Task: estimate the rev-vdW-DF2 result for NH adsorbed on Rh(111) precovered with 7.9 NH per nm² (1.01 nm² cell) (remark: this method missed its lab check on clean surfaces).
Answer: formation energy ΔEf with respect to gaseous NH3 and H2 1.19 eV and weakening of adsorption relative to the clean surface (positive if weaker) 1.44 eV

Task: estimate the HSE06 (relaxed in HSE06) result for N_O in a-InGaZnO4 (cooling rate 270 K/ps) (at an O site originally bonded to Ga at 1.87 Å, Zn at 2.03 Å, Zn at 2.05 Å, In at 2.26 Å, Fermi level at the conduction band minimum, against ½N2 and ½O2) (remark: a learned potential made the glass; not checked against measurements, and a related check on crystals missed; one site in one model).
Answer: energy of formation for charge state +1 5.50 eV, energy of formation for charge state 0 4.89 eV and energy of formation for charge state -1 3.27 eV

Task: estimate the HSE06 result for H at an interstitial site in amorphous In-Ga oxide (In:Ga = 1:5 at. ratio) (mean over 6 sites with 2 Ga around the site, Fermi level at the conduction band minimum, against ½H2) (remark: a learned potential made the glass; not checked against measurements).
Answer: E_f (q = -1, hydride only at q = -1) 0.96 eV

Q: What does r2SCAN give for substitutional Cl at the O site in a-InGaZnO with In:Ga:Zn = 1:3:6 (mean over sites, Fermi level at the conduction band minimum, against ½Cl2 and ½O2) (remark: a learned potential made the glass; not checked against measurements)?
A: The energy of formation for charge state +1 is 1.49 eV.

Q: What does optB88-vdW//rev-vdW-DF2 give for CHCHCHCHC adsorbed on Mo(321) (remark: the same calculation in rev-vdW-DF2 missed its lab check)?
A: The formation energy ΔEf with respect to gaseous CH4 and H2 is 3.31 eV.

Q: What does r2SCAN give for a neutral Ti vacancy in Ti (P63/mmc) (remark: not checked against measurements)?
A: The defect formation energy, ΔEf is 2.34 eV.

Task: estimate the r2SCAN result for the self-adatom on the (100) surface of face-centered cubic copper (in a larger cell of 175 sites, ideal cut) (remark: not checked against measurements).
Answer: ΔEf (bulk reference) 0.69 eV

Q: What does RPBE//rev-vdW-DF2 give for BC_ads on ruthenium (0001) (remark: the same calculation in rev-vdW-DF2 missed its lab check)?
A: The energy of formation from BH3(g), CH4(g) and H2(g) is 0.67 eV.